Computed values

We ran rMS-RPBEl on HgGaAlSe4 in I-4, No. 82 and found that its formation energy is -0.56 eV atom⁻¹.